Computed values

r²SCAN predicts that tetragonal NaCu2CmF8 (space group I422) has an atomic volume of 13 A^3/atom.
Measurements on Ag3AsO4 (P-43n) find a density of 6.657 g/cm³ (298 K). r²SCAN gives monoclinic trisilver arsenate (space group C2/c) a shear modulus G of 13.7 GPa, a tensile modulus of 38.8 GPa, a Poisson's ratio of 0.41, a mass per unit volume of 6.54 g/cm^3, a modulus of hydrostatic compression of 66.5 GPa and an A_U of 1.3.
r²SCAN gives rhombohedral La11Mn3C18 (space group R-3) an energy above the convex hull of 0.0 meV atom⁻¹, a cohesive energy of 6.32 eV per atom and a mass per unit volume of 5.93 g/cm^3.
r²SCAN+U predicts that monoclinic Li2NiMn(PO4)2 (space group P21/m) has a hole effective mass along the b axis of 28 m_e.